Calculated properties

| compound | symmetry | case | theory | result |
|---|---|---|---|---|
| hexagonal Cu₄LaSc | P6/mmm | (101̄0) surface plane, 7.3-Å-thick slab | DFT (r2SCAN) | mean density of states in a window of roughly ±0.2 eV centred on EF 0.739 states/eV per atom |
| monoclinic Au₃CuPd₂ | C2/m | Cd_Pd defect (site 1 of 3), sublattice concentration 1/12 | hybrid DFT (HSE06) | mean density of states in a window of roughly ±0.4 eV centred on EF 0.254 states/eV per atom |
| orthorhombic BiSc₅Se₄ | Immm | - | DFT (PBEsol) | mean density of states in a window of roughly ±0.2 eV centred on EF 0.548 states/eV per atom; isotropic shear modulus μ (Hill approximation) 41.24 GPa; modulus of elasticity (Hill average) 106.2 GPa; Voigt-Reuss-Hill Poisson ratio ν_VRH 0.288; polycrystalline longitudinal sound velocity 4.825 km s⁻¹; polycrystalline transverse sound velocity 2.634 km s⁻¹ |
| tetragonal AsO₅Ta | P4/n | (100) surface plane, 16.6-Å-thick slab | DFT (PBEsol) | ionization potential 7.77 eV |